{"formula": "La2ThC2", "sg": "P-3m1, no. 164", "xc": "GGA-PBEsol", "300 K nanowire resistivity for a square cross section 8 nm on a side [uOhm cm]": 45.5}
{"formula": "Ca3CdSn2", "sg": "P-3m1, no. 164", "xc": "GGA-PBEsol", "300 K nanowire resistivity for a square cross section 8 nm on a side [uOhm cm]": 64.4}